La,Ta-codoped polar orthorhombic HfO2 (Pca2₁) with 3.12% La and 3.12% Ta on the cation sites, fully relaxed, one Hf30LaTaO64 SQS, uniform shift-across (SA) switching path through Pbcm, O passing through the cation planes by HSE06 on r2SCAN+rVV10 geometries → calculated bandgap energy (at the transition state) 5.33 eV